{"formula": "Al(CH3)2 adsorbed on Al-terminated θ-CuAl2(001) precovered with 2.2 hfac per nm²", "case": "1.83 nm² cell, hfac: hexafluoroacetylacetonate", "xc": "optB88-vdW//rev-vdW-DF2", "remark": "the same calculation in rev-vdW-DF2 missed its lab check on clean surfaces; the layer rearranges into a lower form than its reference; the layer has a lower arrangement that the search missed; the search may have missed a lower arrangement of the layer", "energy of formation from Al(s), CH4(g) and H2(g) [eV]": 0.52}
{"formula": "oxygen vacancy (V_O) in amorphous indium aluminum oxide with In:Al = 2:1", "case": "averaged over sites, EF = CBM, ½O2 reference", "xc": "HSE06", "remark": "a learned potential made the glass; not checked against measurements", "E^f (q = +2) [eV]": 3.11}